crystal & system & functional & remark & result \\
\hline
melt-quenched amorphous Ge₁₂Si₃₀Te₅₈ & - & r2SCAN+rVV10 & a learned potential made the glass & harmonic vibrational heat capacity per unit mass at 500 K 0.266 J g⁻¹ K⁻¹; harmonic vibrational heat capacity per unit mass at 600 K 0.268 J g⁻¹ K⁻¹ \\
melt-quenched amorphous Si₁₆B₈C₅₇N₁₉ (at.%, ρ = 2.788 g/cm³) & - & r2SCAN+rVV10 & a learned potential made the glass; the alloy has partly unmixed & harmonic vibrational heat capacity per unit mass at 500 K 1.14 J g⁻¹ K⁻¹; harmonic vibrational heat capacity per unit mass at 600 K 1.26 J g⁻¹ K⁻¹ \\
melt-quenched amorphous (Ta₂O₅)₀.₃₅₁(GeO₂)₀.₆₄₉ & - & r2SCAN+rVV10 & a learned potential made the glass & average Born effective charge of Ge 3.69 e; average Born effective charge of O -2.13 e; average Born effective charge of Ta 5.80 e \\
melt-quenched amorphous Si₀.₆₂Mg₀.₁₇Y₀.₁₁B₀.₁O₁.₂₅₅N₀.₃₁₄ & - & r2SCAN+rVV10 & a learned potential made the glass & ion-clamped dielectric constant 2.83; total static dielectric constant 7.32 \\
a-Ni₆₈W₅Si₂₇ & - & r2SCAN & a learned potential made the glass; some cells are partly ordered & harmonic vibrational heat capacity per unit mass at 500 K 0.422 J g⁻¹ K⁻¹; harmonic vibrational heat capacity per unit mass at 600 K 0.428 J g⁻¹ K⁻¹ \\
melt-quenched amorphous (HfO₂)₀.₆₇₅(Ta₂O₅)₀.₂₀₅(BaO)₀.₁₂ & - & r2SCAN+rVV10 & a learned potential made the glass & mass per unit volume 8.49 g cm⁻³ \\
melt-quenched amorphous Ge₂₀Sb₂₂Se₅₈ & - & r2SCAN+rVV10 & a learned potential made the glass & harmonic vibrational heat capacity per unit mass at 100 K 0.208 J g⁻¹ K⁻¹; harmonic vibrational heat capacity per unit mass at 150 K 0.243 J g⁻¹ K⁻¹; harmonic vibrational heat capacity per unit mass at 200 K 0.260 J g⁻¹ K⁻¹; harmonic vibrational heat capacity per unit mass at 250 K 0.269 J g⁻¹ K⁻¹; harmonic vibrational heat capacity per unit mass at 300 K 0.274 J g⁻¹ K⁻¹; harmonic vibrational heat capacity per unit mass at 400 K 0.279 J g⁻¹ K⁻¹ \\
melt-quenched amorphous Si₀.₉₅Zr₀.₀₅O₁.₃₈₁N₀.₄₁₃ & - & r2SCAN+rVV10 & a learned potential made the glass & harmonic vibrational heat capacity per unit mass at 100 K 0.222 J g⁻¹ K⁻¹; harmonic vibrational heat capacity per unit mass at 150 K 0.367 J g⁻¹ K⁻¹; harmonic vibrational heat capacity per unit mass at 200 K 0.492 J g⁻¹ K⁻¹; harmonic vibrational heat capacity per unit mass at 250 K 0.599 J g⁻¹ K⁻¹; harmonic vibrational heat capacity per unit mass at 300 K 0.689 J g⁻¹ K⁻¹; harmonic vibrational heat capacity per unit mass at 400 K 0.826 J g⁻¹ K⁻¹ \\
melt-quenched amorphous Zr₀.₅₃Sr₀.₄₇O₁.₁₇N₀.₂₄ & - & r2SCAN+rVV10 & a learned potential made the glass & harmonic vibrational heat capacity per unit mass at 100 K 0.201 J g⁻¹ K⁻¹; harmonic vibrational heat capacity per unit mass at 150 K 0.291 J g⁻¹ K⁻¹; harmonic vibrational heat capacity per unit mass at 200 K 0.356 J g⁻¹ K⁻¹; harmonic vibrational heat capacity per unit mass at 250 K 0.401 J g⁻¹ K⁻¹; harmonic vibrational heat capacity per unit mass at 300 K 0.433 J g⁻¹ K⁻¹; harmonic vibrational heat capacity per unit mass at 400 K 0.472 J g⁻¹ K⁻¹ \\
amorphous Si46Al35Ca19 oxynitride with 32% N & - & r2SCAN & a learned potential made the glass & static relative permittivity εr 8.945 \\
melt-quenched amorphous As₄₂Te₃₉Se₁₉ & - & r2SCAN+rVV10 & a learned potential made the glass & harmonic vibrational heat capacity per unit mass at 500 K 0.256 J g⁻¹ K⁻¹; harmonic vibrational heat capacity per unit mass at 600 K 0.257 J g⁻¹ K⁻¹ \\
amorphous W50B40Ir10 & - & r2SCAN & a learned potential made the glass & Kubo–Greenwood ρdc at 300 K 184 μΩ cm \\
amorphous Al2O3 & S on Al's site, mean over sites & HSE06 & this method missed its lab check; a learned potential made the glass; only 3 of 6 sites gave a value; often inside a band & vertical charge transition level above the VBM, charge +1 to +2 -0.81 eV; vertical trap depth below the conduction band edge for q = +1 → +2 6.31 eV \\
melt-quenched amorphous Ga₁₁Ge₃₁Te₁₀Se₄₈ & - & r2SCAN+rVV10 & a learned potential made the glass & ion-clamped dielectric constant 9.00; total static dielectric constant 16.3 \\
amorphous Zn78In22 oxide & - & r2SCAN+rVV10 & a learned potential made the glass & harmonic vibrational heat capacity per unit mass at 500 K 0.515 J g⁻¹ K⁻¹; harmonic vibrational heat capacity per unit mass at 600 K 0.528 J g⁻¹ K⁻¹ \\
melt-quenched amorphous Si₃₅Te₆₅ & - & r2SCAN+rVV10 & a learned potential made the glass; this method failed its lab check; its conductivities tend to be low & Allen–Feldman κ at 100 K 0.108 W/(m K); Allen–Feldman κ at 150 K 0.114 W/(m K); Allen–Feldman κ at 200 K 0.118 W/(m K); Allen–Feldman κ at 250 K 0.120 W/(m K); Allen–Feldman κ at 400 K 0.123 W/(m K); Allen–Feldman κ at 500 K 0.124 W/(m K) \\